Ti3W2Ru (space group P4/mmm)
functional: SOGGA11
atomic volume: 16 Å³ per atom